Simulation summary

According to LDA, the copper molybdenum selenide Cu₂MoSe₄ in P4̄2m (remark: doubtful: it includes the strain energy of another functional's geometry) has a formation energy per atom of -0.28 eV atom⁻¹. According to r2SCAN, copper diselenide (CuSe₂) in P6₃/mmc has a formation energy per atom of -0.11 eV atom⁻¹. Experimentally, CuSe2 (phase not stated) has a formation enthalpy of -10.3 kcal/mol (298 K). According to SevenNet-l3i5 (machine-learned potential), Y₃Au₃Ag₃In₂Ga in Imm2 has a formation energy per atom of -0.55 eV atom⁻¹. According to HSE06, NiPd₃Cu₂Sn₂ intermetallic in Pmmm has a formation energy per atom of -0.38 eV atom⁻¹.